DFT results

compound & case & method & remark & lowest-energy charge state throughout the 4H-SiC gap [e] \\
\hline
oxygen-vacancy complex with 2 fluorine atoms near the interface of SiO2-capped 4H-SiC(11-20) & 0.6 Å into the amorphous SiO2 from interface 1 & HISS & one site in one model; shallow levels aren't counted & 0.00 \\